As2 Cs4 K1 Rb1 in P-6m2
functional: r²SCAN+rVV10
volume: 44 Å³ per atom

Pt6Cu2In in P42/mnm
functional: DFT-r2SCAN
volume: 15 Å³ per atom

Ca1 Mn1 O1 Se1 in Cmc2_1
functional: DFT-r2SCAN
volume: 20 Å³ per atom

Hf1 Mn2 O6 Sn1 in R3
functional: r²SCAN+U
volume: 12 Å³ per atom

Ba2 Mg1 Sr8 in C2/m
functional: DFT-r2SCAN
volume: 54 Å³ per atom

La1 Sc1 Te4 Y2 in P2/m
functional: r²SCAN+rVV10
volume: 29 Å³ per atom

Au1 C1 Co1 Sc2 in P4/mmm
functional: DFT-r2SCAN
volume: 15 Å³ per atom

Ca1 Ge2 Ir1 Pt1 in P4/nmm
functional: DFT-r2SCAN
volume: 18 Å³ per atom

Nb1 Ti2 V1 in F-43m
functional: DFT-r2SCAN
volume: 17 Å³ per atom

Ag3 Mg2 Pd3 in Pmmm
functional: DFT-r2SCAN
volume: 16 Å³ per atom

I6 In1 Na3 Rb2 in C2/m
functional: r²SCAN+rVV10
volume: 39 Å³ per atom

Nb1 Rh5 Si1 in P4/mmm
functional: DFT-r2SCAN
volume: 14 Å³ per atom

C11H15Cl2NO2 in P2_1
functional: r²SCAN+rVV10
volume: 10 Å³ per atom

Zr9Mo4Si in P63/mmc
functional: DFT-r2SCAN
volume: 21 Å³ per atom

Ag1 Ba3 in Immm
functional: DFT-r2SCAN
volume: 49 Å³ per atom

Ba1 Br6 Cs2 Sr1 in P2_1/c
functional: r²SCAN+rVV10
volume: 42 Å³ per atom

NaCu3Te2 in R-3m
functional: DFT-r2SCAN
volume: 21 Å³ per atom

Mo12NiSi3 in Pmmm
functional: DFT-r2SCAN
volume: 15 Å³ per atom

TaAlB4 in Immm
functional: DFT-r2SCAN
volume: 9 Å³ per atom

Pd5AgBi2 in I4/mmm
functional: DFT-r2SCAN
volume: 18 Å³ per atom

RbAcGeO4 in P21/m
functional: DFT-r2SCAN
volume: 19 Å³ per atom

Br6 Mn1 Na2 Pb1 in R3
functional: r²SCAN+U+rVV10
volume: 30 Å³ per atom

Br1 I2 K3 in P-3m1
functional: r²SCAN+rVV10
volume: 40 Å³ per atom

C12H18N2O4 in P-1
functional: r²SCAN+rVV10
volume: 8 Å³ per atom